| Compound | System | Theory | Remark | Core-level Si 2p binding-energy shift (relative to the mean line inside the Si without the defect) [eV] |
|---|---|---|---|---|
| SiO₂/Si(111) interface | Si atom (bonded to 4 O at 1.60 to 1.62 Å; 4.0 Å from the defect's centre; 2.4 Å into the amorphous SiO2 from the interface) at interstitial H (charge -1; 0.6 Å into the amorphous SiO2 from the interface) in a stack | r2SCAN ΔSCF on HSE06 geometries | atoms' shifts narrowly missed their lab check; one small model of the interface; a lower structure may be missing; the frozen core made Si's shifts 12% too large in test molecules; includes this model's interface dipole | 3.12 |